According to a photovoltaic cell's simulation (drift-diffusion, with HSE06's gap and AMSET on r²SCAN's bands), ThTe2I2 (No. 12) (light: 520, lifetime: 1, gap: HSE06, bands: semilocal) has a monochromatic cell efficiency η at 520 nm of 23.1 %, a PV cell open circuit voltage under laser light (λ = 520 nm) of 0.81 V, a zero-bias spectral responsivity (SR) at a laser wavelength of 520 nm of 365 mA/W and a fill factor (FF) under a 520 nm laser of 78 %.
According to r²SCAN, Zn4MoN4 (No. 82) has a volumetric mass density of 6.22 g cm⁻³, an energy above the convex hull of competing phases of 85 meV per atom and an E_coh of 3.64 eV atom⁻¹.
At the r²SCAN level, Ca4As2Te (No. 122) shows a magnetic moment per atom of 0.00 μ_B/atom.
At the r²SCAN level, Ba6AuScHf4O18 (No. 71) shows an E_form of -3.20 eV atom⁻¹.
At the r²SCAN level, MoTcP2 (Pmn21) shows a G of 111 GPa and a modulus of elasticity of 283 GPa.
According to r²SCAN, MgPtF5 (No. 1) has a calculated bandgap of 1.15 eV.
At the GGA-PBEsol level, the (10-11) surface of La2Ru3Ge (R-3m) shows a surface formation energy of 1.40 J/m2.
According to r²SCAN, AuAlWO6 (No. 16) has a calculated smallest direct band-gap energy E_g,dir of 1.05 eV.
At the r²SCAN level, Zn2SiO4 (Fddd) shows a magnetic moment per atom of 0.00 μ_B/atom.
According to r²SCAN+rVV10, Mo13P3N12 (No. 189) has an E_form of -0.44 eV atom⁻¹.
According to r²SCAN, Ag3ScGeO5 (P-1) has a volumetric mass density of 6.24 g cm⁻³, an energy above the convex hull of competing phases of 20 meV per atom and an E_coh of 4.65 eV atom⁻¹.
According to G0W0 from HSE06 with spin-orbit coupling, HfPtGe (Pnma) (start: HSE06) has a G0W0 class margin of 1.25 eV, an E_inv (G0W0, negative for inverted bands) of -2.31 eV and a lasting inversion energy from one-shot GW of -1.25 eV.
At the r²SCAN+rVV10 level, ZrWSe4 (No. 11) shows a volumetric mass density of 7.05 g cm⁻³, an energy above the convex hull of competing phases of 132 meV per atom, an E_coh of 5.16 eV atom⁻¹ and a total DOS at the Fermi energy of 0.24 per eV per atom.
At the r²SCAN+U level, Mg2CoO4 (No. 65) shows a magnetic moment per atom of 0.00 μ_B/atom.
At the GGA-PBEsol level, FePdAs3Se (No. 4) shows a volumetric mass density of 7.78 g cm⁻³, an energy above the convex hull of competing phases of 63 meV per atom and a total DOS at the Fermi energy of 0.50 per eV per atom.
At the r²SCAN level, NbCoB (No. 59) shows an E_form of -0.55 eV atom⁻¹.